Crystal	Space group	System	Theory	Remark	Result
bare β-Ga2O3(010)	-	ligand transfer O* + MoF6 → O-MoF5* + F*, which hands F to a top Ga atom (originally bonded to 3 O), 1.37 nm² cell	RPBE//r2SCAN+rVV10	not checked against measurements; a surface atom is also pulled from its site; the surface is metastable, as it has a lower form	adsorption energy before reaction (negative if bound) -1.13 eV
hexagonal trisilicon tetranitride	P6₃/m	β-Si₃N₄ type, [101̄1] tension, other stress components relaxed	PBEsol	the same calculation in r2SCAN missed its lab check; the crystal gives way abruptly	ideal tensile strength (first peak of the true stress) 61.6 GPa
an extra Tl atom in hydrogenated amorphous silicon nitride (SiN:H) with 20% H	-	Fermi level at mid-gap	r2SCAN	not checked against measurements; the glass is a bond-switching model; the guest binds to a flaw of the glass in some cells	most stable charge state 1 e
Hf	P63/mmc	H trapped at a vacancy, H next to 3 Hf	r2SCAN	-	shortest H-Hf distance 1.98 Å; distance of H from the nearest ideal Hf site (a vacated one) 1.74 Å
gas-phase reaction BCl2(NHiPr) → BHCl2 + HN=CMe2	-	-	transition-state theory on r2SCAN-D4//PBE0-D3(BJ)	not checked against measurements; the saddle lies below the separated products	log10 of the high-pressure rate constant in s⁻¹ (200 °C) -10.3; log10 of the high-pressure rate constant in s⁻¹ (300 °C) -6.1; log10 of the high-pressure rate constant in s⁻¹ (400 °C) -3.2
CHCC(ads) on the mixed Sc–Si termination of ScSi(010) (unit cell edges c < a < b)	-	-	r2SCAN+rVV10//rev-vdW-DF2	the same calculation in rev-vdW-DF2 missed its lab check; the program warned about an electronic state	formation energy (against CH4(g) and H2(g)) 4.70 eV
SnO₂ (tetragonal, P42/mnm) with 2.08% H occupancy of the O site (1.1×10²¹ cm⁻³)	-	neutral dopants in a periodic supercell, undoped r2SCAN lattice parameters	r2SCAN	the same calculation in HSE06 missed its lab check	change from spin-orbit coupling in the optical effective mass (undoped host with as many electrons in rigid bands) 0.0 %
P substituting for Si at the coincidence interface of tetragonal MoSi₂(110) with Ti-terminated TiN(111)	-	one solute per 0.71 nm² of interface, lattice-matched at 4:9 surface cells with a 0.1° twist, mismatch strain of 0.9% and 0.6% taken up by TiN	r2SCAN	not checked against measurements; an idealized interface, with no sites tried inside the TiN; the conductor would break within itself first	free-surface segregation energy from a substitutional site in bulk MoSi2 (negative if bound) (solute on the TiN fracture surface) -1.40 eV
gaseous Mo(NMe2)2⁺	-	quartet, cation of: bis(dimethylamido)molybdenum	ωB97X-D3(BJ)	-	Mo-N distance (center to ligand) 1.860 Å; N-Mo-N angle 131 degrees
freestanding (001)-oriented tetragonal HfO₂ (P42/nmc) thin film with a thickness of 6 cation layers	-	indices for (a, b, c) = (3.6, 3.6, 5.2) Å, 1 H₂O(ads) per 25 Å² on each side	r2SCAN on r2SCAN+rVV10 geometries	not checked against measurements; the film left that phase as it relaxed, and what it became depends on the search; sensitive to the arrangement of H	magnitude of the difference between its faces' vacuum levels 0.00 eV
the gas-phase addition WOCl4 + SiH2Cl2 → W(SiH2ClO)Cl5	-	-	r2SCAN-D4//ωB97X-D3(BJ)	not checked against measurements	activation enthalpy at 298 K (from separated reactants, singlet path) 75.2 kJ/mol
single N-for-O substitution in an amorphous oxide with cation composition In:Ga:Zn = 1:4:1	-	O site, first coordination shell in the undefected structure: 2 Ga (1.82, 1.83 Å) + 1 Zn (2.02 Å)	r2SCAN	a learned potential made the glass; not checked against measurements, and a related check on crystals missed; a single hole may be bound too weakly; one site in one model; includes a lasting rearrangement of the glass	transition level below conduction band (+1/0) 1.23 eV; transition level above valence band (+1/0) 0.56 eV